Calculated properties

When the Mg-C pair (Mg_{Si}–C_{Si}) in 4H-SiC (space group P6_3mc) (Si(h) and Si(k) sites, total magnetization 3 μ_B (q = +1) and 2 μ_B (q = 0)) is calculated with HISS (remark: the spin is unsure; such values missed their lab check), the emission linewidth at 0 K for electron capture by the +1 charge state is 0.42 eV. When the Li-Mg pair (Li_{i}–Mg_{Si}) in α-quartz SiO2 (space group P3_221) (charge 0, spin 1/2, about C1 symmetry, nucleus: Si with 4 O at 1.60 to 1.63 Å, 3.73 Å from the atom with the most spin) is calculated with DFT-HSE06 (remark: the isotropic part lacks core polarization), the isotropic hyperfine constant a(²⁹Si) is 2.36 MHz and the silicon-29 dipolar hyperfine coupling constant (A∥ − A_iso)/2 is -0.35 MHz. When an unsaturated bond on a Ga atom bonded to three N atoms, close to the interface of SiO2 on the polar faces of Al0.25Ga0.75N (0.6 Å into the Al0.25Ga0.75N from interface 1, the metal face, (0001), of Al0.25Ga0.75N against SiO2, total charge 0, reaction: among the atoms of Ga• + H2O, a step that breaks Ga-O and O-H and forms Al-O, Ga-H, Ga-O and Ga-O) is calculated with RPBE (remark: one path at one site in one model; a more direct path may be much lower; may include a change elsewhere in the stack; not checked against measurements), the apparent activation energy relative to the separated neutral dangling bond and gas-phase H2O is 0.96 eV. We ran RPBE on F diffusion along the Σ5 (001) twist grain boundary in fcc Rh (remark: the same calculation in r2SCAN missed its lab check) and found that its segregation energy relative to the most stable site in bulk Rh (negative = favourable) is -1.25 eV. We ran DFT-HSE06 on an In atom (bonded to 6 O at 2.05 to 2.35 Å; 3.6 Å from the defect's centre; 2.4 Å into the amorphous InGa3Zn2O8 from the interface) at an O vacancy with added 2 H (charge +4; 1.0 Å into the amorphous HfO2 from the interface) in a stack of a-HfO2 on a-InGa3Zn2O8 (remark: one small model of the interface; includes a wider rearrangement of the stack; the passivant doesn't stay bonded at the defect) and found that its ground-state IAO charge of In is 1.20 e. We ran PBEsol ΔSCF on r²SCAN+rVV10 geometries on a surface Ta atom (bonded to H and 3 N, and to O of the adsorbate; level with the adsorbate-free surface's top heavy atom; one of 2 alike) beside reacted EtOH (split into C2H5O (on Ta) and H (on Ta)) on bare θ-TaN(0001), ending in Ta (adsorbate coverage of 1.12 per nm²) (remark: its lab check passed, but had no case like this; the surface is metastable, as it has a lower form; other products may be lower) and found that its Ta 4f7/2 binding energy shift relative to the substrate peak is -0.30 eV. We ran rev-vdW-DF2 on an ordered monolayer of the phosphonic acid C8H19O3P (R-PO(OH)2 → RPO3H* + ½ H2, R = octyl) on clean Re(0001) single-crystal surface (1-molecule cell, 3.81 molecules/nm²) (remark: this kind of calculation missed its lab check; such changes were mostly too negative) and found that its ΔWF upon coating is -2.45 eV. When the anatase polymorph of TiO2 with 1 Be and 2 Sb incorporated substitutionally at Ti sites for every 16 formula units (lowest in energy of the arrangements tried, cell shape and volume relaxed, space group P1, parent anatase cell axes with a ≤ b) is calculated with DFT-PBEsol (remark: not checked against measurements; the cell is polar, so this may be a frozen ferroelectric's response; includes local shifts around the defects), the ionic polarisation using formal charges is 7.8 μC cm⁻². When an extra Ag atom in amorphous HfO2 (charge +2, Fermi level at mid-gap, mean over cells' lowest sites) is calculated with DFT-r2SCAN (remark: not checked against measurements; a learned potential made the glass; charge or spin leaves the guest in some cells; the glass settled further in some cells), the E_sol vs. bulk Ag is 3.30 eV and the solution energy relative to a free Ag atom is 0.43 eV. When the band of the bend of OH bonded to two Al (the highest in wavenumber of 3 such; 2 modes per cell) at the reacting site before the step O-H* + HfCl4 → O-HfCl3* + HCl on amorphous Al2O3 with 7.2 OH per nm² (1.1 nm² cell) is calculated with DFT-PBEsol (remark: such values missed their lab check in r2SCAN+rVV10; one small patch, and a learned potential made the glass; other bonds also changed, which the equation doesn't show), the intensity-weighted band centre (harmonic) is 1060 cm^-1. When interstitial hydrogen in amorphous tin zinc oxide (Sn:Zn = 1:1) is calculated with DFT-HSE06 (remark: a learned potential made the glass; not checked against measurements; the RPA puts such levels lower in energy), the σ[ε(+1/-1)] over sites (q = -1: hydride only) is 0.18 eV. When a single Pt atom adsorbed on the Ru(0001) surface at a biaxial tensile strain of 1.5% is calculated with DFT-PBEsol (remark: not checked against measurements), the hopping barrier along the easiest diffusion direction is 0.350 eV. We ran DFT-HSE06 on the Y-N pair (Y_{Hf}–N_{O}) in monoclinic HfO2 (charge -1, spin 1/2, on the O site with 4 Hf at a mean 2.20 Å, about C1 symmetry, nucleus: Hf with 6 O at 2.04 to 2.30 Å and 1 N at 2.15 Å, 2.15 Å from the atom with the most spin) (remark: this charge is never the stable one) and found that its local spin population from Voronoi analysis is -0.004 electrons and its Nd↑ − Nd↓ in the atom's PAW sphere is -0.005 electrons. We ran r²SCAN on r²SCAN+rVV10 geometries on the reaction Si-O + NH3 → Si-NH2 + H-O of one molecule with one Si-O bond in Si30B8O72 model of borosilicate glass with four B for every 15 Si (at one 1.63 Å bond picked for a low transition state and for a low product, with the attacked Si bonded to 4 O, and the leaving O to 1 B and 1 Si at an angle of 137° to the bond) (remark: the same calculation in r2SCAN+rVV10 missed its lab check on reaction energies; the glass is a bond-switching model) and found that its reaction energy ΔE referenced to the isolated molecule and the bare glass, negative if favorable is -0.12 eV. When an O atom (neighbours Zn at 1.98 Å (which has 4 O), Zn at 2.01 Å (3 O), In at 2.14 Å (6 O), In at 2.15 Å (6 O); 2.64 Å from the defect) at an O vacancy holding one H (charge -1; as H on metal; the missing O was bonded to 4 Zn; nearest metals Zn at 1.7 Å, Zn at 1.7 Å, Zn at 1.9 Å, Zn at 2.3 Å and Zn at 3.2 Å) in amorphous ternary oxide containing indium and zinc in a mole ratio of 1 to 2 is calculated with DFT-r2SCAN (remark: such values missed their lab check; a learned potential made the glass; it may ionize in a larger cell; metals trap two of the electrons, and in HSE06 such forms are almost never as stable as charge +1), the C_Q(¹⁷O) is 1.87 MHz and the electric-field-gradient (EFG) asymmetry η is 0.39. When a Si atom (in Cl5Si2; bonded to 2 Cl and Si, and to O of the surface) of the adsorbed product of the step O-H* + Si2Cl6 → O-Si(SiCl3)Cl2* + HCl (SiCl3 = trichlorosilyl) on (OH + H)/AlN(10-10) (one Al-OH bond per top Al, one N-H bond per top N) (adsorbate coverage of 1.08 per nm²) is calculated with r²SCAN on r²SCAN+rVV10 geometries (remark: the surface is metastable, as it has a lower form; the product may have lower forms), the Bader atomic charge q(Si) in the electronic ground state is 2.40 e, the Bader atomic charge q(Si) in the core-hole final state, hole charge counted is 1.68 e and the number of electrons gained by the adsorbate on core-hole formation from Bader analysis, which overestimates the charge transfer is 0.27. We ran rev-vdW-DF2 on the reaction Ti(N(CH3)2)2Cl2* + H* → Ti(N(CH3)2)Cl2* + HN(CH3)2* on Al-terminated γ-TiAl(110) precovered with 6.6 H per nm² (lateral cell area: 1.37 nm²) (remark: the layer has a lower arrangement that the search missed; the layer rearranges into a lower form than its reference; the barrier may be too low, as DFT didn't follow the whole path; DFT didn't follow the whole path) and found that its Ti-N bond length in the transition state (breaking bond) is 2.42 angstrom, its N-H bond length in the transition state (forming bond) is 1.41 angstrom, its abs(ν_imag) at the TS, rigid slab is 1253 cm^-1, its net Bader charge of the adsorbate at the transition state is -1.92 e and its zero-point energy correction to the forward activation energy is -0.05 eV. When gaseous ScCp2(SH) (name: bis(cyclopentadienyl)(sulfanyl)scandium) is calculated with binary-encounter-Bethe (BEB) theory on Hartree-Fock orbitals with an ωB97M-V threshold (remark: not checked against measurements), the electron-impact TICS at 10 eV is 0.832 Å², the electron-impact TICS at 12 eV is 3.00 Å², the electron-impact TICS at 15 eV is 6.04 Å², the electron-impact TICS at 20 eV is 12.0 Å², the electron-impact TICS at 30 eV is 20.6 Å² and the electron-impact TICS at 50 eV is 27.4 Å². When an O atom (bonded to 2 Ga and 1 Zn; 3.55 Å from the defect) at interstitial H (charge -1; as a hydroxyl; nearest metals Zn at 2.3 Å, Ga at 2.4 Å, Ga at 2.5 Å, Ga at 2.7 Å and Ga at 2.8 Å) in amorphous Ga-Zn oxide (Ga:Zn = 2:1) is calculated with DFT-r2SCAN (remark: not checked against measurements; a learned potential made the glass; metals trap two of the electrons; includes a lasting rearrangement of the glass; without the cell's charged background, about 0.2 eV higher per unit of positive charge; with the core hole its sign may differ), the initial-state O 1s binding energy relative to the average for oxygen in the defect-free film is 0.10 eV and the change in the atom's initial-state O 1s binding energy on introducing the defect is 0.15 eV. We ran HSE06 ΔSCF on r²SCAN geometries on an O atom (neighbours In at 2.08 Å (which has 5 O), In at 2.14 Å (5 O), In at 2.17 Å (5 O); 3.99 Å from the defect) at interstitial H (charge -1; as H on metal; nearest metals In at 1.9 Å, In at 2.0 Å, Zn at 2.7 Å, In at 2.9 Å and In at 3.5 Å) in amorphous ternary oxide containing indium and zinc in a mole ratio of 5 to 1 (remark: not checked against measurements; a learned potential made the glass; usually not the lowest form at this charge; includes a lasting rearrangement of the glass; without the cell's charged background, about 0.2 eV higher per unit of positive charge) and found that its O 1s core-level binding energy shift relative to the O average in the defect-free film is -0.34 eV. When Ca on Sn's site in rutile SnO2 (space group P42/mnm) (charge 0, spin 1, about C2v symmetry, nucleus: Ca with 6 O at 2.17 to 2.38 Å, part of the defect, 2.38 Å from the atom with the most spin) is calculated with r²SCAN on HSE06 geometries, the ⁴³Ca quadrupolar coupling constant CQ is -4.16 MHz and the local spin population from Voronoi analysis is -0.009 electrons. When the gas-phase protolysis Pt(CH3)3Cp + N2H4 → Pt(NH2NH)(CH3)2Cp + CH4 is calculated with ωB97X-D3(BJ), the ΔS of reaction at 1 bar and 298 K is -35.0 J/(mol K) and the ΔZPE_rxn is -4.3 kJ/mol. When an O atom (bonded to 3 Zn at 1.87 to 1.90 Å) in amorphous Ga-Zn oxide (Ga:Zn = 1:5) (defect-free, quenched sample 3) is calculated with r²SCAN with semicore states (remark: such values missed their lab check; a learned potential made the glass), the C_Q(¹⁷O) is 2.63 MHz. We ran HSE06 ΔSCF on a Si atom (bonded to 4 O at 1.60 to 1.63 Å; 4.6 Å into the amorphous SiO2 from the interface) in a stack of SiO2 on diamond(111) (remark: atoms' shifts narrowly missed their lab check; one small model of the interface; the frozen core made Si's shifts 12% too large in test molecules) and found that its ΔEB(Si 2p) referenced to the average line position inside the a-SiO2 layer is 0.15 eV.